Task: estimate the rev-vdW-DF2 result for CH<sub>3</sub>C* on Si-terminated tetragonal WSi<sub>2</sub>(112) (1.24 nm² surface supercell) (remark: the surface itself rearranges).
Answer: electron work function at a surface coverage of 8.8 nm⁻² 3.76 eV and mean Bader partial charge summed over each adsorbate, at 8.8 adsorbates per square nanometer -1.68 e

Task: estimate the RPBE on rescaled r2SCAN geometries result for an unsupported Ø 1.21 nm nanowire with [100] axial orientation, made of CoSi (P2<sub>1</sub>3) (wire stoichiometry Co<sub>24</sub>Si<sub>24</sub>, 48 atoms in the 1D unit cell) (remark: this method missed its lab check on elements' work functions).
Answer: work function Φ 4.53 eV

Q: What does r2SCAN+rVV10 give for N/Ir(111) with 7.9 N atoms nm⁻² adsorbed on the originally clean surface (surface unit cell of 0.76 nm²) (remark: this method missed its lab check on level shifts)?
A: The WF is 6.25 eV and the change in surface work function compared with the surface before modification is 0.60 eV.

Task: estimate the r2SCAN on rescaled PBEsol geometries result for a free-standing (110) slab, 1.8 nm thick, of Pt (Fm-3m) (13-atomic-layer-thick film) (remark: this method missed its lab check on elements' work functions).
Answer: work function Φ 5.25 eV

Q: What does PBEsol on rescaled r2SCAN geometries give for a free-standing 0.46 nm thick (111) film of TiAl (P4/mmm) (indices of the four-atom cell, 2 atomic layers) (remark: this method missed its lab check on elements' work functions)?
A: The work function Φ is 4.40 eV.

Q: What does rev-vdW-DF2 give for acac-covered IrAl(110) with Al/Ir termination (1.02 nm² cell, acac: acetylacetonate) (remark: the surface itself rearranges)?
A: The electron work function at a surface coverage of 2.9 nm⁻² is 3.43 eV and the mean Bader partial charge summed over each adsorbate, at 2.9 adsorbates per square nanometer is -1.53 e.

Task: estimate the r2SCAN+rVV10 result for pseudomorphic Al on Mo(110) (3 monolayers).
Answer: WF 4.07 eV, nearest-neighbour distance between first-layer atoms and substrate Mo atoms 2.65 Å, q<sub>Bader</sub> per atom (first layer) 0.46 e and abs(μ<sub>spin</sub>) per atom (Hirshfeld, top layer) 0.00 μ_B

Q: What does rev-vdW-DF2 give for surface-bound NO on the (111) facet of copper (0.9 nm² surface supercell) (remark: lies above a mixture of thinner and denser layers in rev-vdW-DF2)?
A: The electron work function at a surface coverage of 15.5 nm⁻² is 6.15 eV and the mean Bader partial charge summed over each adsorbate, at 15.5 adsorbates per square nanometer is -0.38 e.

Task: estimate the r2SCAN meta-GGA result for a free-standing (0001) slab, 2.98 nm thick, of CW (P-6m2) (21-atomic-layer slab with two W-terminated surfaces) (remark: this method missed its lab check on elements' work functions).
Answer: work function Φ 5.13 eV

Q: What does PBEsol on rescaled r2SCAN geometries give for an unsupported Ø 0.49 nm nanowire with [110] axial orientation, made of NTi (Fm-3m) (wire stoichiometry Ti<sub>3</sub>N<sub>3</sub>, 6 atoms in the 1D unit cell) (remark: this method missed its lab check on elements' work functions)?
A: The work function Φ is 3.63 eV.

Task: estimate the RPBE on rescaled r2SCAN geometries result for a free-standing (111) slab, 1.89 nm thick, of Al<sub>3</sub>Sc (Pm-3m) (8 atomic planes, ordered array of 3.5 N adatoms per nm² on the upper surface) (remark: this method missed its lab check on elements' work functions).
Answer: mean work function φ (upper and lower surfaces) 4.38 eV

Task: estimate the rev-vdW-DF2 result for Al/Ni-terminated NiAl(110) bearing a Cp adlayer (1.64 nm² surface supercell) (remark: at best metastable in rev-vdW-DF2).
Answer: electron work function at a surface coverage of 4.9 nm⁻² 4.29 eV and mean Bader partial charge summed over each adsorbate, at 4.9 adsorbates per square nanometer -0.65 e